Relaxed structures from a DFT study of the aqueous cleavage of the Ga-O bond of Ga(OH)2(H2O)-OIn(OH)2(H2O) (a cluster model of an oxide of In, Ga, Zn or Sn, such as IGZO or ITO) by HF with H3O⁺; 3 further explicit waters, its parts already together

They can include metastable forms and fragments. Learned potentials proposed many of the starting structures.

The products' complex (1 F, 1 Ga, 18 H, 1 In and 11 O atoms, charge +1, singlet), relaxed in B3LYP-D4 in a continuum of water:
32
pbc="F F F"
O -1.446 -0.542 -0.441
In -0.142 0.744 -1.632
O 1.218 1.133 0.082
O -1.4 2.46 -0.872
O 1.004 -1.157 -2.023
Ga 1.286 -2.216 1.532
O -0.37 -2.558 0.773
O 0.94 -1.227 3.059
O 2.306 -1.298 0.259
F 2.164 -3.766 1.941
O 0.049 1.208 2.505
O -2.358 1.301 1.336
O 0.817 1.857 -3.076
O -1.665 0.237 -3.249
H -0.999 -1.331 0.023
H 0.758 1.272 0.957
H 0.37 1.843 3.162
H -1.897 2.194 -0.051
H -0.337 -3.297 0.146
H 1.702 -1.192 3.657
H 3.261 -1.445 0.33
H -2.062 -0.647 -3.164
H -1.568 1.305 1.937
H -1.91 -0.025 0.262
H 1.774 0.315 0.219
H 0.384 0.305 2.79
H -3.146 1.424 1.886
H 1.603 -1.328 -1.234
H -2.062 2.772 -1.51
H 1.455 2.452 -2.654
H -1.314 0.285 -4.154
H 1.586 -1.078 -2.797

The reactants' complex (1 F, 1 Ga, 18 H, 1 In and 11 O atoms, charge +1, singlet), relaxed in B3LYP-D4 in a continuum of water:
32
pbc="F F F"
O 0.911 -0.183 -1.841
In 0.393 0.31 0.252
O 2.303 -0.541 0.948
O -1.523 1.186 -0.424
O -0.598 -1.548 0.72
Ga -2.288 -1.571 1.631
O -1.671 -0.791 3.21
O -3.061 -3.229 1.66
O -3.336 -0.308 0.751
F 2.743 1.574 -2.153
O 4.279 0.152 -0.612
O -1.397 0.562 -3.104
O -0.022 0.981 2.315
O 1.436 2.224 -0.113
H 1.648 0.449 -2.117
H 2.271 -1.507 1.05
H -1.607 1.073 -1.402
H -2.292 0.663 -0.02
H -2.385 -0.475 3.783
H -2.563 -3.85 2.213
H -3.971 -0.704 0.136
H 3.095 -0.333 0.349
H 2.007 2.503 0.621
H 0.141 0.014 -2.43
H 3.781 0.697 -1.283
H 4.669 -0.583 -1.109
H -1.363 1.232 -3.806
H -2.007 -0.12 -3.427
H -0.41 1.871 2.354
H -0.688 0.353 2.773
H 2.035 2.096 -0.928
H -0.53 -2.197 0.003
